First-principles data

1. orthorhombic Pd5Ni [Cmmm]: DFT-r2SCAN log moment slope with log volume 0.79, hydrostatic bulk modulus 184 GPa
2. Ba3Fe2TiO8 [Ama2]: r²SCAN+U log moment slope with log volume 0.06, hydrostatic bulk modulus 109 GPa
3. hexagonal Y3La [P63/mmc]: DFT-r2SCAN log moment slope with log volume 0.66, hydrostatic bulk modulus 35.7 GPa
4. orthorhombic Sn2La5Ge [Pbam]: DFT-r2SCAN log moment slope with log volume 0.52, hydrostatic bulk modulus 47.8 GPa
5. cubic CoMnCrGe [F-43m]: DFT-r2SCAN log moment slope with log volume 1.21, hydrostatic bulk modulus 122 GPa
6. trigonal Au2Pd7 [P-31m]: DFT-r2SCAN log moment slope with log volume 0.73, hydrostatic bulk modulus 176 GPa
7. 2H-niobium diselenide: r²SCAN+rVV10 log moment slope with log volume 0.96, hydrostatic bulk modulus 36.2 GPa [lab value: bulk modulus 41 GPa]
8. tetragonal Ga2Co2La [I4/mmm]: DFT-r2SCAN log moment slope with log volume 1.89, hydrostatic bulk modulus 81.3 GPa